Relaxed structures from a DFT study of Ga on Hf's site near the interface of amorphous HfO2 on amorphous InGaZn4O7

They can include metastable forms and reference structures, such as a clean host or a free molecule. Learned potentials proposed many of the starting structures, and made any amorphous part.

A periodic cell (Ga23Hf79In22O314Zn88, net moment 1 μB), relaxed in HSE06:
526
Lattice="11 11 0 -11 11 0 0 0 26.5684" pbc="T T T"
O -6.599 8.589 0.121
O 4.397 8.591 0.135
O -0.041 7.101 0.538
O -0.062 18.093 0.546
O 2.95 6.473 0.65
O 2.949 17.46 0.654
In 1.473 2.505 0.842
In 1.466 13.501 0.838
O -4.22 8.949 0.917
O 6.772 8.949 0.918
O -1.273 9.481 0.869
O -1.284 20.481 0.879
Zn 0.173 10.772 1.04
Zn -3.653 7.082 1.098
Zn -3.654 18.085 1.103
Zn 0.157 21.775 1.055
O -4.832 5.529 1.312
O -4.835 16.534 1.308
Zn -8.132 8.358 1.424
Zn 2.867 8.357 1.443
Zn -5.082 12.771 1.415
Zn 5.894 12.772 1.427
O 1.29 4.464 1.459
O -9.128 9.958 1.463
O 1.868 9.952 1.504
O -5.835 10.96 1.504
O 5.156 10.959 1.504
O 1.284 15.461 1.461
In -3.002 10.488 1.567
In 7.983 10.491 1.563
O -0.131 1.574 2.018
Zn 4.426 6.034 1.972
O -0.132 12.573 2.013
Zn 4.425 17.02 1.973
Zn -0.822 7.907 2.172
Zn -7.675 11.061 2.153
Zn 3.32 11.063 2.17
Zn -0.831 18.906 2.182
O -3.168 12.412 2.282
O 7.826 12.42 2.259
Zn -5.461 9.145 2.499
Zn 5.534 9.139 2.502
O -8.369 12.863 2.463
O 2.623 12.868 2.47
O -5.587 14.205 2.58
O 5.395 14.215 2.586
O -2.111 4.108 2.688
Zn -4.089 4.355 2.703
O -2.11 15.112 2.698
Zn -4.089 15.364 2.705
Ga -1.698 2.348 2.757
O -2.562 7.231 2.775
Ga -1.693 13.353 2.761
O -2.57 18.23 2.785
O -6.769 7.808 2.87
O 4.23 7.804 2.892
Zn 1.486 5.175 3.198
Zn 1.479 16.171 3.202
O 3.466 5.412 3.604
O -3.956 9.953 3.573
O 7.046 9.953 3.573
O 3.459 16.423 3.618
Zn 0.99 1.846 3.709
O 0.12 6.506 3.657
Zn 0.987 12.85 3.717
In -7.255 14.211 3.72
In 3.737 14.205 3.738
O 0.119 17.502 3.667
O -0.747 9.17 3.921
O -0.74 20.167 3.922
O -7.015 10.586 4.013
O 3.974 10.596 4.026
In -1.957 5.695 4.117
In -1.96 16.698 4.133
O 1.732 3.525 4.421
Zn -2.785 8.661 4.402
Zn 8.21 8.666 4.421
Zn -5.219 11.233 4.399
Zn 5.774 11.193 4.431
O 1.731 14.535 4.436
O -1.044 1.877 4.497
O -1.033 12.884 4.499
O -3.913 4.88 4.622
Ga 3.606 7.037 4.623
O 2.184 8.364 4.591
O -3.919 15.892 4.625
Ga 3.624 18.059 4.595
O 2.187 19.356 4.597
Zn -0.864 10.946 4.725
Zn 10.135 10.941 4.726
Ga 0.402 7.953 4.773
Ga 0.399 18.95 4.782
O -5.978 13.091 5.039
O 5.018 13.077 5.05
O -9.726 11.311 5.091
O 1.269 11.313 5.107
Ga -8.265 10.039 5.172
Ga 2.728 10.039 5.182
Zn -4.628 14.38 5.514
Zn 6.362 14.371 5.5
O -2.723 7.194 5.659
O -5.95 7.405 5.7
O 5.032 7.395 5.734
O -2.724 18.198 5.676
Zn 1.045 4.689 5.887
O -0.96 4.964 5.853
Zn 1.047 15.695 5.912
O -0.959 15.97 5.87
Zn -1.439 3.063 6.091
Zn -4.481 6.153 6.077
O -2.103 10.444 6.121
O 8.896 10.431 6.118
Zn -1.428 14.069 6.1
Zn -4.482 17.162 6.086
O 2.377 6.098 6.207
O 2.373 17.101 6.282
O 5.994 10.838 6.417
O -4.991 10.882 6.395
Ga 1.191 1.364 6.638
O 0.085 7.949 6.58
O 0.075 18.945 6.585
Zn -5.644 9.008 6.75
Ga 1.189 12.357 6.661
O -3.226 13.447 6.741
O 7.764 13.428 6.741
Zn 4.676 12.319 6.786
Zn -6.325 12.352 6.779
O 0.465 3.006 6.915
Zn 5.294 8.957 6.874
O -7.702 9.521 6.887
O 3.266 9.512 6.904
Ga -3.312 11.543 6.946
Ga 7.673 11.511 6.949
O 0.47 14.005 6.929
O -5.651 15.521 6.898
O 5.354 15.528 6.896
In -1.544 6.585 7.308
In -1.55 17.584 7.337
Zn -0.813 9.591 7.356
O -8.146 12.149 7.395
O 2.856 12.136 7.41
Zn -0.824 20.585 7.374
Zn 3.711 5.363 7.459
Zn 2.004 7.706 7.545
Zn 3.702 16.319 7.497
Zn 1.984 18.682 7.558
O 0.126 0.312 7.711
O 0.099 11.325 7.727
O -3.378 5.555 7.985
O -3.4 16.583 8.008
O -4.67 8.379 8.364
In 6.576 14.683 8.428
O 6.244 8.377 8.499
Ga -8.333 10.494 8.467
Ga 2.669 10.482 8.504
O 5.241 13.042 8.522
O -5.776 13.076 8.523
In -4.454 14.734 8.468
Zn 0.628 3.918 8.705
O -0.339 5.6 8.72
O -1.634 8.427 8.737
Zn 0.638 14.916 8.721
O -0.345 16.587 8.747
O 3.478 6.916 8.754
O -3.311 11.309 8.758
O 7.704 11.273 8.754
O -1.624 19.42 8.757
O 1.467 20.124 8.844
O 2.583 4.186 8.923
O 1.448 9.128 8.865
O 2.605 15.175 8.899
O 3.486 17.924 8.866
Zn -7.68 13.41 9.234
Zn 3.323 13.385 9.222
Ga 0.265 0.958 9.436
Zn -6.38 8.39 9.472
Ga 0.247 11.961 9.457
In -4.275 6.489 9.601
O -6.803 10.293 9.597
O 4.189 10.276 9.644
Zn 5.761 11.531 9.608
Zn -5.254 11.57 9.593
In -4.274 17.54 9.641
O -0.323 2.62 9.801
Zn 4.546 8.335 9.753
In -3.319 9.384 9.795
O -8.934 11.826 9.83
O 2.047 11.823 9.832
O -0.309 13.631 9.832
In 7.708 9.375 9.862
O 5.341 15.931 10.031
O -5.67 15.986 10.066
In -0.117 8.981 10.259
In -0.063 19.971 10.289
In 3.273 5.604 10.415
Ga -0.737 5.967 10.447
O -0.888 10.92 10.399
O 10.143 10.925 10.391
Zn -2.785 12.431 10.442
Zn 8.284 12.395 10.418
O -3.673 14.2 10.443
O 7.373 14.162 10.402
In 3.283 16.536 10.456
Ga -0.73 16.953 10.481
O -2.581 6.152 10.868
O -4.952 8.01 10.857
O -2.57 17.168 10.885
O 6.27 8.045 11.035
O 0.541 18.149 11.044
O 0.479 7.19 11.052
O -4.108 11.027 11.088
O 6.949 11.051 11.096
O 4.052 13.149 11.065
O -6.949 13.187 11.09
Zn 5.564 14.386 11.359
Zn -5.466 14.466 11.428
O 3.74 7.415 11.517
O -2.098 8.917 11.484
In -7.658 11.035 11.532
O -1.978 19.917 11.504
Zn -2.571 4.307 11.627
In 3.346 11.061 11.551
O -0.556 4.599 11.692
Zn -2.622 15.359 11.694
Zn -0.253 2.659 11.758
Zn -0.265 13.678 11.785
O -0.615 15.6 11.754
O -9.371 9.844 11.925
O 1.597 9.947 11.992
Zn 2.028 8.076 12.122
O 2.268 15.641 12.074
O 3.696 17.928 12.089
O 2.402 4.789 12.157
Zn -1.606 10.686 12.229
Zn 2.034 18.982 12.17
Zn 9.473 10.673 12.252
O 9.082 12.646 12.312
O -1.966 12.678 12.293
Zn 2.712 2.774 12.395
Zn 2.712 13.726 12.432
Zn -2.724 7.419 12.523
Zn -2.781 18.48 12.513
Ga -5.846 7.972 12.567
O -6.292 9.759 12.569
O 4.804 9.922 12.622
Ga 5.117 8.082 12.673
Zn -4.649 10.818 12.928
O 1.019 1.904 12.96
Zn 6.47 10.875 12.964
O 0.966 12.928 13.039
Zn 0.549 5.51 13.056
Zn 0.477 16.511 13.117
O 5.131 15.046 13.168
O -5.858 15.129 13.251
O -4.467 7.056 13.414
O -7.308 11.932 13.474
O 3.634 12.032 13.486
O -2.812 4.161 13.553
O 6.542 7.207 13.588
O -2.909 15.199 13.619
Zn 3.465 16.167 13.596
O 1.356 7.196 13.698
Zn -9.859 10.895 13.68
Zn 1.018 10.962 13.706
Zn 3.454 5.032 13.837
O -4.508 12.657 13.767
O 6.555 12.7 13.808
O 1.352 18.161 13.782
O -1.473 6.705 13.862
O -0.833 10.054 13.872
Ga 8.286 13.34 13.88
Ga -2.8 13.356 13.851
O -1.513 17.684 13.864
O -0.691 21.038 13.872
Zn -4.521 5.115 13.973
Zn -4.59 16.262 14.122
O 7.356 9.701 14.248
Zn -0.306 8.194 14.264
O -3.886 9.636 14.294
O 2.91 3.179 14.411
O 4.155 8.149 14.368
O 2.935 14.284 14.437
Zn -0.322 19.143 14.359
O -0.075 4.329 14.625
Zn -6.896 10.262 14.611
Zn 3.999 10.289 14.553
O -6.484 8.22 14.715
Hf -6.229 13.213 14.707
Hf 4.79 13.283 14.664
O -0.139 15.36 14.726
O -8.784 9.746 14.913
Hf 1.069 2.7 14.996
O 2.105 9.863 14.98
Hf 1.105 13.797 15.022
O -1.606 1.63 15.182
O -1.786 12.57 15.158
Hf -1.726 5.31 15.334
Hf 2.482 7.734 15.373
Ga 6.92 8.038 15.381
Hf -2.307 10.379 15.361
Hf 8.895 10.435 15.357
Hf -1.81 16.353 15.385
O 3.117 16.801 15.429
Hf 2.565 18.743 15.411
Hf -4.52 7.866 15.521
O 2.968 5.77 15.555
O -3.746 5.924 15.612
O -9.997 11.858 15.593
O 0.855 12.008 15.716
O -3.887 17.058 15.802
O -6.224 11.676 16.035
O 4.808 11.682 15.973
O 5.118 14.788 16.037
O -2.315 19.383 15.983
O 0.553 8.009 16.087
O -2.556 8.379 16.077
O -5.968 14.722 16.075
O -2.799 3.801 16.229
O -2.853 14.816 16.245
O 0.654 18.962 16.164
O 7.596 11.505 16.511
O -0.821 10.062 16.632
O -3.463 11.476 16.604
O -0.702 21.05 16.686
O 1.785 3.302 16.812
O 5.894 8.871 16.765
O 1.848 14.381 16.843
Hf -9.652 10.293 16.881
Hf 1.24 10.336 16.866
O -5.636 6.553 17.02
O -5.135 9.091 17.027
O -1.193 6.059 17.13
Hf 3.415 15.671 17.097
Hf 3.365 4.589 17.2
O 5.168 6.211 17.192
O 2.889 8.734 17.169
O -8.096 8.758 17.2
Hf -2.231 13.094 17.193
Hf 8.756 13.127 17.241
O -1.218 17.051 17.183
Hf -4.398 4.734 17.374
Hf -0.967 8.075 17.412
Hf -4.415 15.603 17.456
Hf -0.85 19.044 17.496
Hf 5.906 11.078 17.581
Hf -5.152 11.056 17.707
O -0.754 14.514 18.028
O -0.749 3.537 18.056
Hf 4.519 7.978 18.073
O -9.043 11.716 18.093
O 1.957 11.706 18.096
Hf -6.536 7.909 18.204
O -0.845 1.066 18.317
O -0.868 12.043 18.322
O -3.744 13.771 18.333
O 7.248 13.87 18.323
O 2.983 17.218 18.336
O 3.089 6.229 18.401
Hf 0.9 2.303 18.529
Hf 0.914 13.31 18.503
O -6.126 15.128 18.547
O 4.89 15.257 18.494
O 0.297 9.369 18.613
O 0.34 20.405 18.676
O -3.314 5.81 18.757
O 4.831 9.864 18.833
O -3.363 16.729 18.786
O -2.263 8.636 18.919
O -2.274 19.652 18.88
O -6.283 9.85 18.987
O 7.513 11.279 18.967
O -3.542 11.195 19.074
O 5.104 12.455 19.122
O 2.324 3.799 19.208
Hf -1.436 5.107 19.201
Hf -1.469 16.075 19.2
O -5.91 12.438 19.255
O 2.311 14.774 19.256
O 0.332 17.877 19.347
O 0.355 6.826 19.365
Hf -1.65 10.579 19.563
Hf 9.373 10.587 19.556
O -5.364 7.399 19.843
O 5.624 7.462 19.791
Hf 4.186 14.208 20.064
Hf 1.853 16.655 20.093
Hf 1.848 5.642 20.157
Hf -6.827 14.173 20.154
Hf -3.339 7.657 20.302
Hf 7.654 7.689 20.29
Hf 1.052 8.72 20.342
Hf -3.797 12.921 20.344
Hf 7.211 12.96 20.294
O -2.344 3.61 20.367
O -2.341 14.579 20.365
Hf 1.072 19.736 20.393
O 0.635 1.979 20.533
O 2.41 10.256 20.502
Hf 4.359 10.933 20.461
O 0.638 12.968 20.508
O -8.607 10.281 20.581
Hf -6.648 10.92 20.588
O 2.766 18.547 20.639
O -0.055 4.646 20.74
O 2.707 7.529 20.733
O -0.062 15.661 20.716
O 8.979 12.093 20.834
O -2.003 6.379 20.935
O -2.014 12.073 20.865
O -2.015 17.393 20.915
O -0.113 10.3 21.033
O 3.353 12.603 21.129
O -5.096 14.365 21.122
O 5.893 14.369 21.093
O -0.126 21.313 21.065
O 3.578 4.944 21.226
O -7.671 12.613 21.223
O 3.588 15.974 21.184
O -2.635 9.471 21.295
O 8.357 9.488 21.254
O 6.138 11.488 21.375
O -4.848 11.479 21.469
Hf -0.996 2.708 21.574
Hf 4.692 7.348 21.64
Hf -0.977 13.694 21.562
Hf -6.305 7.344 21.677
O 4.702 9.421 21.822
Hf 1.597 11.659 21.803
O -6.283 9.398 21.917
Hf -9.432 11.676 21.854
O -0.033 7.951 22.055
O 6.699 7.984 22.15
O -0.046 18.957 22.075
O -4.285 7.945 22.167
O 1.402 5.878 22.338
O 1.406 16.914 22.308
Hf -0.778 5.869 22.484
Hf -0.778 16.867 22.452
O -5.251 5.846 22.648
O 5.78 5.86 22.601
Hf -4.396 9.995 22.735
Hf 6.546 10.039 22.708
O -3.145 13.5 22.664
O 7.858 13.5 22.653
Hf -1.11 9.828 22.83
Hf -1.134 20.83 22.843
O -0.17 1.131 22.946
O -0.131 12.125 22.923
O 1.743 3.223 22.978
O -9.359 9.689 23.018
O 1.647 9.706 22.974
O 1.763 14.25 22.967
Hf -4.446 15.042 22.972
Hf 6.545 15.03 22.957
Hf 2.978 15.674 23.139
O -0.699 3.912 23.197
Hf 2.963 4.642 23.176
O -0.687 14.912 23.177
O -2.717 5.458 23.435
O 3.597 7.232 23.354
Hf 1.572 7.688 23.418
O -2.711 16.465 23.431
O 3.565 18.228 23.366
O 8.261 10.852 23.534
Hf 1.537 18.68 23.467
O -2.705 10.849 23.561
O -6.365 14.455 23.635
O 4.631 14.455 23.621
O -2.152 8.232 23.776
O -8.657 11.963 23.797
O 2.372 11.972 23.752
O -2.166 19.239 23.775
Hf -3.883 7.042 24.101
Hf -3.893 18.058 24.074
O -5.262 11.558 24.244
O 5.729 11.561 24.196
Hf 0.544 2.435 24.49
O -0.014 6.709 24.466
O -4.925 8.859 24.509
O 6.03 8.862 24.488
Hf 0.563 13.443 24.468
O -0.04 17.695 24.478
Hf -3.231 12.476 24.646
Hf 7.757 12.473 24.641
O -0.204 9.645 24.719
O -0.226 20.646 24.733
Hf 4.061 12.86 24.84
Zn -1.857 4.101 24.891
O 2.478 5.655 24.875
Hf -6.934 12.85 24.855
O 7.182 14.544 24.949
Zn -1.844 15.104 24.876
O 2.461 16.645 24.867
Hf -9.162 10.402 25.014
Hf 1.846 10.413 24.967
O -3.804 14.548 24.962
O -1.461 2.068 25.103
O -1.441 13.07 25.078
O 5.6 6.086 25.226
O 2.176 8.399 25.236
O -5.4 6.092 25.255
O 2.148 19.379 25.282
Hf -7.092 7.13 25.475
Hf 3.918 7.144 25.465
O 2.408 2.88 25.591
Hf -1.134 8.078 25.628
O 2.41 13.868 25.591
Hf -1.154 19.073 25.638
O -0.003 4.082 25.73
O -7.33 10.994 25.748
O 3.671 10.996 25.729
O 0.004 15.075 25.724
O -2.795 6.978 25.906
O -2.822 17.993 25.898
O 0.831 11.857 26.033
O 0.818 0.863 26.052
Hf -5.431 10.159 26.064
Hf 5.556 10.152 26.06
O 7.286 11.342 26.288
O -3.702 11.36 26.31
Zn -5.086 15.38 26.254
Zn 5.911 15.373 26.255
Hf 1.095 5.627 26.394
O -5.88 13.576 26.363
O 5.127 13.567 26.357
Hf 1.086 16.624 26.396
